| Crystal | Case | Functional | Remark | Combined formation (lowest) and long-range migration energy, E$_{f}$ + E$_{b}$, in the +1 charge state [eV] |
|---|---|---|---|---|
| hydrogen interstitial (H_i) in a-In-Ga-Zn-O with In:Ga:Zn = 1:3:6 | 154-atom sample no. 2, Fermi level at the conduction band minimum, against ½H2 | HSE06 (relaxed in HSE06) | a learned potential made the glass; the activation energy is too high, to judge by measurements | 0.46 |